DFT results

crystal; space group; case; method; remark; result
trigonal Ga3As2Sb; #156; under +4.5% shear between [11-20] and [1-100]; PBE; -; "energy relative to the unstrained cell 5.575 meV/atom; shear stress 1.593 GPa"
TiSSe; -; sheet, +3% uniaxial strain in its plane, at right angles to a shortest lattice vector, other dimensions held; CHGNet 0.3.0 (machine-learned potential); -; "energy relative to the unstrained cell 2.862 meV/atom; uniaxial stress, positive in tension 0.838 N/m"
corundum-type gallium sesquioxide; -; biaxial ε_∥ = -0.5%, (11-20) plane; PET-OMat-S (machine-learned potential); -; "energy relative to the unstrained cell 0.526 meV/atom; mean in-plane stress, positive in tension -1.698 GPa"
hexagonal WSTe; #187; uniaxially strained by +3.6% along [11-20]; MACE-MPA-0+D3(BJ) (machine-learned potential); -; "energy relative to the unstrained cell 11.26 meV/atom; uniaxial stress, positive in tension 4.648 GPa"
hexagonal PbZnBiCl; #187; biaxial ε_∥ = +2%, (0001) plane; rev-vdW-DF2; doubtful; energy relative to the unstrained cell 4.285 meV/atom
Ga2AlN3; Cmc21; -2.4% biaxial strain in the (001) plane; MACE-MPA-0 (machine-learned potential); -; "energy relative to the unstrained cell 17.41 meV/atom; mean in-plane stress, positive in tension -10.78 GPa"
tetragonal Ba2TiSnO6; #123; biaxial ε_∥ = +1.6%, (100) plane; rigid-ion Morse (force field); -; "energy relative to the unstrained cell 5.345 meV/atom; mean in-plane stress, positive in tension 3.871 GPa"
monoclinic Sn4S2SeTe; #12; biaxial ε_∥ = -0.5%, (100) plane; PET-OMat-S (machine-learned potential); -; "energy relative to the unstrained cell 0.164 meV/atom; mean in-plane stress, positive in tension -0.205 GPa"